formula & system & functional & remark & O 1s BE shift (initial state only) vs. mean O BE of the defect-free film [eV] & initial-state O 1s core-level shift (CLS) from the same atom's binding energy in the pristine structure [eV] \\
\hline
InGaZnO4 (amorphous, quench rate = 3 K/ps) & O atom (bonded to 1 In and 2 Ga; 3.10 Å from the defect) at an O vacancy (charge +2; the missing O was bonded to 1 In, 1 Ga and 1 Zn; nearest metals Zn at 2.3 Å, Zn at 2.8 Å, Ga at 3.0 Å, Ga at 3.0 Å and In at 3.2 Å) & r2SCAN & not checked against measurements; a learned potential made the glass; without the cell's charged background, about 0.2 eV higher per unit of positive charge; with the core hole its sign may differ & 0.41 & 0.16 \\